## VMoAs2 (P-3m1), (10-10) surface, slab thickness = 5.7 Å
PBE results
specific surface energy: 1.1 J/m²

## ZrTi3N4 (Pm-3m), neutral Zr-on-Ti antisite, 32-atom cell, from the pure elements
SevenNet-0 (machine-learned potential) results
formation energy: 0.3 eV

## TaSi3C4 (P3m1)
PBEsol results
N(E) within ~0.4 eV of EF: 0.288 states/eV per atom

## HfZrO4 (HZO) (Pc), point defect S_O (site 4 of 4), 1 out of 16
PBEsol results
cell length a: 5.143 Å
length of lattice vector b: 5.305 Å
unit-cell edge length c: 5.181 Å
doped-site bond distance d_avg, averaged over the 3 nearest neighbours: 2.449 Å
relative change in mean atomic volume: 1.489 %